According to RPBE, the Mg-decorated Σ19 (331)[1-10] symmetric tilt GB in face-centred cubic Cu (solute coverage of 0.9 nm⁻²) (remark: the same calculation in r2SCAN missed its lab check) has an impurity segregation energy at its preferred segregation site, relative to its preferred site in bulk copper (negative if bound) of -0.30 eV.
At the DFT-r2SCAN level, interstitial O near the a-SiO2/a-InGaZnO4 interface (1.2 Å into the amorphous InGaZnO4 from interface 1, bonded to 1 In + 1 O at charge +2, bonded to 2 Ga + 1 In at charge -2, Fermi level at the VBM of amorphous InGaZnO4, against O2 molecules) (remark: one site in one model; not converged with the cell's size; not checked against measurements) shows a formation energy for a defect charge of -2 of 3.15 eV.
At the HSE06 on r2SCAN geometries level, an O atom (bonded to 3 In; 3.60 Å from the defect) at interstitial H (charge -1; as H on metal; nearest metals In at 1.8 Å, Zn at 2.6 Å, In at 3.1 Å, Zn at 3.1 Å and Zn at 3.1 Å) in non-crystalline In-Zn oxide of metal composition In:Zn = 1:1 (remark: such values missed their lab check; a learned potential made the glass; usually not the lowest form at this charge) shows a NQCC C_Q for ¹⁷O of 6.64 MHz.
According to r2SCAN ΔSCF, a Zn atom (neighbours O at 1.87, 1.92, 2.03 and 2.48 Å; nearest metal In at 2.77 Å; 2.54 Å from the defect) at an O vacancy (charge +2; the missing O was bonded to 4 Zn; nearest metals Zn at 2.2 Å, Zn at 2.4 Å, Zn at 2.5 Å, Zn at 2.8 Å and Zn at 3.5 Å) in non-crystalline In-Zn oxide of metal composition In:Zn = 1:3 (remark: not checked against measurements; a learned potential made the glass; without the cell's charged background, about 0.2 eV higher per unit of positive charge) has a Zn 2p core-level binding energy shift relative to the Zn average in the defect-free film of 0.79 eV.
At the RPBE level, a He interstitial defect (He_i) in Co (cobalt metal) in P63/mmc, No. 194 (ferromagnetic state, another low-lying configuration, 4-fold Co-coordinated He, offset by 1.39 Å from the nearest ideal Co position) shows a closest He-Co contact of 1.72 Å.
According to DFT-r2SCAN, CdTe (cadmium(II) telluride) in F-43m, No. 216 (compression ∥ [110], all other σ_ij = 0) has a transverse strain perpendicular to the loading direction and to [001] at 0.8% compressive strain of 0.0 %, a transverse strain perpendicular to the loading direction and to [001] at 2% compressive strain of 0.0 %, a transverse strain perpendicular to the loading direction and to [001] at 4% compressive strain of 0.0 %, a transverse strain perpendicular to the loading direction and to [001] at 6% compressive strain of 0.1 %, a transverse strain perpendicular to the loading direction and to [001] at 8% compressive strain of 0.2 % and a transverse strain perpendicular to the loading direction and to [001] at 10% compressive strain of 0.3 %.
According to r2SCAN on r2SCAN+rVV10 geometries, a surface W atom (bonded to 10 W, and to N of the adsorbate; 0.2 Å above the adsorbate-free surface's top heavy atom; one of 3 alike) beside intact adsorbed Ti(NMe2)4 on bare W(110) (coverage 0.88 per nm²) (remark: at best metastable, as a reacted form is lower) has a Bader effective charge of tungsten in the ground state of 0.22 e, a Bader charge on W in the core-hole state, including the charge of the hole of -0.39 e and a highest minus lowest initial-state W 4f7/2 core-level shift (CLS) among like atoms of 0.14 eV.
At the DD-r2SCAN level, substitutional Ga on the Si site adjacent to substitutional Zr on the Si site (Ga_Si–Zr_Si) in alpha-quartz silicon(IV) oxide (net magnetization 1 μB (q = 0), 0 μB (q = -1)) (remark: the pair isn't bound at some charges; such values missed their lab check) shows a PL FWHM (0 K, electron capture, initial charge 0) of 0.65 eV and an emission linewidth at 0 K for hole capture by the -1 charge state of 0.63 eV.
According to rev-vdW-DF2, MoO2F2 on Mo(110) with 23.2 preadsorbed B atoms per nm² (periodic surface cell of 1.12 square nanometres) (remark: this method missed its lab check on clean surfaces; it may split as it lands) has an adsorption energy difference from the bare surface (positive if weaker) of 2.23 eV.
According to LAK on r2SCAN geometries, an In atom (bonded to 5 O; 3.74 Å from the defect) at an O vacancy (charge 0; the missing O was bonded to 3 In and 1 Ga; nearest metals In at 1.9 Å, In at 2.1 Å, In at 2.4 Å, Ga at 2.4 Å and Ga at 3.7 Å) in amorphous In-Ga-Zn oxide (In:Ga:Zn = 3:2:1) (remark: such values missed their lab check, which had only other elements; a learned potential made the glass; it may ionize in a larger cell; the sign means little, as η is near 1) has a ¹¹⁵In nuclear quadrupole coupling constant (C_Q) of -181 MHz.
At the r2SCAN+rVV10 level, 3.12 cat.% Sr-doped tetragonal ZrO2 (P42/nmc) with 1.56% compensating plus 1.56% uncompensated vacancies on the O sites (stress-free, Zr31SrO62 SQS supercell, one configuration) shows a mass per unit volume of 6.008 g/cm3 and an effective polar phonon frequency of 202 1/cm.
At the DFT-r2SCAN level, a Zn atom (bonded to 5 O; 3.21 Å from the defect) at an O vacancy holding two H (charge 0; as two H on metals; the missing O was bonded to 2 In and 1 Zn; nearest metals Zn at 1.9 Å, In at 2.2 Å, In at 2.4 Å, Zn at 3.2 Å and In at 3.4 Å) in amorphous In-Zn oxide (In:Zn = 5:1) (remark: such values missed their lab check; a learned potential made the glass; the structure isn't a minimum in HSE06) shows a C_Q(⁶⁷Zn) of -11.2 MHz and a quadrupolar asymmetry parameter η_Q of 0.43.
At the DFT-r2SCAN level, an In atom (bonded to 6 O at 2.13 to 2.25 Å) in amorphous phase of In-Ga-Zn-O with 2:1:2 cation stoichiometry (quenched, defect-free, sample ID 7) (remark: such values missed their lab check, which had only other elements; a learned potential made the glass) shows a ¹¹⁵In nuclear quadrupole coupling constant (C_Q) of 147 MHz and a quadrupolar asymmetry parameter η_Q of 0.68.
At the r2SCAN-D4//ωB97X-D3(BJ) level, the reactant complex of the gas-phase ligand exchange W(CH3)F5 + Al(CH3)3 → W(CH3)2F4 + Al(CH3)2F (singlet) (remark: not checked against measurements) shows a ΔH(298 K) relative to separated reactants of -33.2 kJ mol⁻¹.
At the DFT-r2SCAN level, a metal with a share of the trapped electrons at interstitial H (charge -1; with two electrons trapped on metals) in amorphous In2O3 (a-In2O3) (remark: such values missed their lab check, which had only other elements; a learned potential made the glass; most sites may ionize in a larger cell; some sites aren't minima in HSE06; most sites include a lasting rearrangement of the glass; most sites are probably less stable than at charge +1) shows a mean absolute ¹¹⁵In NQCC (C_Q) for the 12 sites with 5 O in the first coordination shell of 182 MHz.
At the RPBE//rev-vdW-DF2 level, SiHI3(ads) on the mixed Mo–Si termination of tetragonal MoSi2(110) (remark: the same calculation in rev-vdW-DF2 missed its lab check on binding energies; some starts fell apart, so it may be short-lived) shows a Gibbs adsorption energy within the harmonic approximation at 200 °C and 10 Pa of -0.04 eV, a Gibbs adsorption energy within the harmonic approximation at 300 °C and 10 Pa of 0.24 eV and a Gibbs adsorption energy within the harmonic approximation at 400 °C and 10 Pa of 0.51 eV.